Computed values

rVV10 gives Sn3Se4Te2 [P-3m1] (uniaxial [11-20] strain of +0.8%) (remark: doubtful: it relaxed to a cell whose proportions differ from the given one's by over 8%) a lowest optical phonon at the zone centre (negative if imaginary) of 19.75 cm⁻¹.
PBEsol predicts that Cu4SrSb2 [R-3m] has a lowest optical phonon at the zone centre (negative if imaginary) of 11.75 cm⁻¹.
r2SCAN gives cubic spinel Ga2ZnO4 (uniaxial [110] strain of +3%) a lowest optical phonon at the zone centre (negative if imaginary) of 125.7 cm⁻¹.
PBEsol gives MnW3Hf2 [R-3m] (lattice parameters set to Hf2Cr3Mn values) a lowest optical phonon at the zone centre (negative if imaginary) of 136.2 cm⁻¹.
r2SCAN predicts that Al5PAs4 [I-4m2] has a lowest optical phonon at the zone centre (negative if imaginary) of 78.90 cm⁻¹.
PBEsol predicts that Y2AuAg [Amm2] has a lowest optical phonon at the zone centre (negative if imaginary) of 80.12 cm⁻¹.
rVV10 gives Li2MgBr4 [Cmmm] a lowest optical phonon at the zone centre (negative if imaginary) of 68.70 cm⁻¹.
PET-OMat-S (machine-learned potential) gives Ti2CuAl3 [Pm] a lowest optical phonon at the zone centre (negative if imaginary) of 64.11 cm⁻¹.
PBEsol predicts that YLiSe2 [I41/amd] (lattice parameters set to LiYS2 values) has a lowest optical phonon at the zone centre (negative if imaginary) of 71.88 cm⁻¹.
HSE06 predicts that InZnY2 [P4/mmm] (uniaxial [001] strain of -1.2%) has a lowest optical phonon at the zone centre (negative if imaginary) of 104.5 cm⁻¹.
PBEsol predicts that In5AlN6 [P3m1] has a lowest optical phonon at the zone centre (negative if imaginary) of 49.11 cm⁻¹.
PET-OMat-S (machine-learned potential) gives NiSc2Sb [Amm2] a lowest optical phonon at the zone centre (negative if imaginary) of 84.34 cm⁻¹.
rVV10 gives Ge2S3Se [P-3m1] a lowest optical phonon at the zone centre (negative if imaginary) of 80.88 cm⁻¹.
rVV10 gives MoP [P-6m2] (+0.8% uniaxial strain along [1-100]) a lowest optical phonon at the zone centre (negative if imaginary) of 378.6 cm⁻¹.
PET-OMat-S (machine-learned potential) predicts that Pd2B [Pnnm] has a lowest optical phonon at the zone centre (negative if imaginary) of 72.56 cm⁻¹.
PET-OMAD-S (machine-learned potential) predicts that GaScN2 [P2/m] has a lowest optical phonon at the zone centre (negative if imaginary) of 114.3 cm⁻¹.